Compound, Case, Theory, Remark, Lower limit of the base-10 logarithm of the rate of uptake on TiN(100) relative to that on SiO2 at 150 °C, Lower limit of the base-10 logarithm of the rate of uptake on TiN(100) relative to that on SiO2 at 250 °C, Upper limit of the common logarithm of the ratio of the uptake rate on the (100) surface of TiN to that on SiO2 at 150 °C, Upper limit of the common logarithm of the ratio of the uptake rate on the (100) surface of TiN to that on SiO2 at 250 °C
clean TiN(100) vs. a-SiO2 with 4.1 OH/nm², "initial uptake of (1-ethyl-1,4-cyclohexadiene)(ethylbenzene)ruthenium after the inhibitor (dimethylamino)trimethylsilane (100 Pa; a full layer wherever it stays), precursor at 10 Pa", transition-state theory on optB88-vdW//r2SCAN+rVV10 (no better than guessing on published processes), "r2SCAN+rVV10 missed its lab check on sticking probabilities; first steps on ideal surfaces, not a film's selectivity; one patch of a glass that a learned potential made; the limits are for a further step that takes 1 s or no time; the reference surface relaxed to a lower form; the slab has a lower form; this approach missed its lab check on selectivity; uptake on SiO2 is rough; uptake on TiN(100) may be too low", 35.1, 28.5, 43.7, 30.9